DFT results

Crystal  Space group  Case  Theory  Result  measured
AgCuInPd  P4mm  -  MS-PBEl  E$_{form}$ -0.08 eV atom⁻¹  -
Cl$_{2}$LiO$_{4}$Sb$_{3}$  Amm2  -  HSE06 hybrid DFT  unit-cell parameter a 5.282 Å; lattice constant b 5.291 Å; c lattice constant 11.83 Å; density 5.095 g/cc; average nearest-neighbor distance 2.313 Å; min. Li–1NN distance 2.063 Å  -
zinc blende AlP  F-43m  +2.4% uniaxial strain along [111]  r2SCAN meta-GGA  computed energy gap 1.85 eV  unstrained AlP (F-43m): band gap = 2.45 eV (300 K, indirect)
InSe  C2/m  -1.5% biaxial strain in the (100) plane  DFT-LDA  computed smallest direct gap 1.202 eV  unstrained InSe (layered): smallest direct gap = 1.42 eV (optical)